* short-circuited SrRuO<sub>3</sub>/PbTiO<sub>3</sub>/SrRuO<sub>3</sub> (001) capacitor with a tetragonal P4mm film and RuO<sub>2</sub>-terminated electrodes, thickness 17 cation planes, terminated by PbO, SrRuO<sub>3</sub> in the cubic perovskite structure strained to match the ferroelectric, abrupt junctions, single-domain state: spin-polarized r2SCAN+rVV10 on geometries relaxed without spin (remark: the same calculation in r2SCAN+rVV10 missed its lab check; a band edge is near the Fermi level in r2SCAN+rVV10, so carriers may spill into the film; includes any change in the interface's bonding) ferroelectric modulation of the electron barrier height (polarisation away from minus towards the electrode) 1.26 eV
* gas-phase reaction AlH2(CF3) → AlH(CF3) + H: ωB97M(2)//PBE0-D3(BJ) (remark: not checked against measurements) reaction enthalpy for bond cleavage at 298 K 355.1 kJ/mol